Calculated properties

formula & case & theory & remark & result \\
\hline
Sn diffusing along the Cu(111)/TiN(111) CSL interface (Ti termination) & lattices matched 4:3 by surface cells, in-plane rotation 30°, TiN lattice strained to fit by -2.4% and -2.4% & r2SCAN meta-GGA & this method missed its lab check; an idealized interface & excess energy of Sn on a substitutional site over the most favorable Sn configuration there 0.00 eV; relative energy of the substitutional Sn–vacancy pair on Cu sites, referenced to the most stable Sn state there 0.37 eV \\
Sn diffusion along the fcc Rh Σ3[11̄0](112) STGB & - & RPBE & the same calculation in r2SCAN missed its lab check & excess energy of Sn on a substitutional site over the most favorable Sn configuration there 0.00 eV; relative energy of the substitutional Sn–vacancy pair on Rh sites, referenced to the most stable Sn state there 0.95 eV; relative energy of the Sn interstitial or interstitialcy, referenced to the most stable Sn state there 2.38 eV \\